formula; case; method; result
gaseous Pt(CO)2(NMe3)⁺; doublet, cation of: dicarbonyl(trimethylamine)platinum; ωB97X-D3(BJ); "Hirshfeld charge of the platinum atom 0.32 e; lowest CO ligand charge (Hirshfeld) 0.13 e; most positive Hirshfeld charge on a single CO ligand 0.15 e; q_Hirshfeld(NMe3) 0.40 e; Pt Hirshfeld spin population 0.69; lowest spin population on any one carbonyl ligand from Hirshfeld analysis 0.10"
gaseous Pt(CO)3(py); name: tricarbonyl(pyridine)platinum; ωB97X-D3(BJ); "Hirshfeld charge of the platinum atom 0.11 e; q_Hirshfeld per CO ligand -0.08 e; net Hirshfeld charge of the pyridine ligand 0.13 e"